| Formula | Space group | Case | measured | Theory | Remark | Result |
|---|---|---|---|---|---|---|
| MgZnGa | #107 | - | - | SCAN | doubtful: it includes the strain energy of another functional's geometry | formation energy -0.05 eV/atom |
| Ba2LaRuO6 | R-3 | +1.5% biaxial strain in the (0001) plane, other dimensions held | - | DFT (PBEsol) | not the ground state | net magnetic moment 0.30 μB/atom |
| CaNi2P2 | I4/mmm | - | - | HSE06 hybrid DFT | - | lowest optical phonon at the zone centre (negative if imaginary) 136.7 cm⁻¹ |
| Pt₂Te₂ClF₃ | #1 | - | - | rVV10 | doubtful | hole mass (harmonic mean over directions) 1.736 m_e |
| CdCo2P2 | I4/mmm | - | - | HSE06 hybrid DFT | - | volume 12.9 Å³/atom |
| Mg₄CuGa | #97 | +1.5% isotropic strain within the (100) plane | - | DFT-LDA | - | volume 18.2 Å³/atom |
| SbB₃P₂As₂ | #156 | - | - | HSE06 hybrid DFT | without LO-TO splitting | highest zone-center phonon frequency 801 cm-1 |
| PdIr₇Si₄ | #121 | - | - | DFT (PBEsol) | - | density 14.79 g/cm³; mean distance to the nearest neighbour 2.415 Å; lattice constant a 5.598 Å; lattice constant c 11.21 Å; mean distance from the Ir site to its first shell of neighbours 2.634 Å |
| MgCuP | P4/nmm | - | - | DFT (PBEsol) | - | elastic constant C44 60.19 GPa; Poisson's ratio (Hill average) 0.296; longitudinal speed of sound in a polycrystal 6.075 km/s; transverse speed of sound in a polycrystal 3.272 km/s; elastic Debye temperature 443.1 K |
| SiO₂ | #72 | - | SiO2 (amorphous, fused silica): band gap = 8.9 eV | HISS | - | theoretical band gap 8.65 eV |
| ZrRuBr₆ | #157 | - | - | DFT-LDA | doubtful | hole mass (harmonic mean over directions) 6.054 m_e |
| SnSi₂ | #141 | +0.8% isotropic strain within the (110) plane | - | GFN1-xTB (tight binding) | - | volume 25.2 Å³/atom |
| ordered In₀.₂Al₀.₈P₀.₈As₀.₂ | #160 | under uniaxial strain of +1% in the [11̄00] direction | - | DFT (PBEsol) | - | volume 22.0 Å³/atom |
| Cs₂Na₂OIBr | #107 | - | - | DFT-LDA | - | mean electronic relative permittivity 3.384; long-wavelength refractive index (mean over directions) 1.839; birefringence (extraordinary less ordinary index) 0.129 |
| CsScGeBr₆ | #149 | under +4.5% shear between [112̄0] and [0001] | - | r2SCAN meta-GGA | - | theoretical smallest direct gap 3.045 eV |
| MgTi2Au3 | P4/mmm | - | - | r2SCAN meta-GGA | - | density of states within about 0.2 eV of the Fermi level 0.649 states/eV per atom; spin polarisation near the Fermi level 20.91 %; largest spin moment on one atom 0.850 μB |